{"compound": "Gd2Mo4O15", "space_group": "P21/c", "method": "r2SCAN+U", "remark": "the magnetic order is undecided", "net magnetization [μ_B/atom]": 0.00}
{"compound": "TiIrGe", "space_group": "Ima2", "method": "r²SCAN", "V/N [Å^3/atom]": 15.1}